r2SCAN+rVV10 run on K₆O₂IBr (space group P4/mmm) finished: root-mean-square displacement of K along one axis at 298 K = 0.183 Å, root-mean-square displacement of O along one axis at 298 K = 0.116 Å, root-mean-square displacement of I along one axis at 298 K = 0.147 Å, root-mean-square displacement of Br along one axis at 298 K = 0.179 Å
r2SCAN run on Al₂WO₆ (space group P3̄1m) finished: wavenumber ν̃ of the most intense IR line = 397 cm⁻¹, intensity of the strongest IR band = 2993 km/mol, total infrared intensity = 13174 km/mol, frequency of the highest polar LO mode = 859 cm⁻¹
r2SCAN run on Zr₂InN (space group R3̄m) finished: resistivity ρa at room temperature = 30 μΩ cm, resistivity ρc at room temperature = 34 μΩ cm
HSE06 + spin-orbit coupling run on La₃WN₅ (space group I4/mcm), hole-type charge carriers finished: Seebeck coefficient S at T = 900 K and doping concentration 1e+18 cm⁻³ = 779 uV/K, Seebeck coefficient S at T = 900 K and doping concentration 1e+19 cm⁻³ = 582 uV/K, Seebeck coefficient S at T = 900 K and doping concentration 1e+20 cm⁻³ = 384 uV/K, Seebeck coefficient S at T = 900 K and doping concentration 1e+21 cm⁻³ = 187 uV/K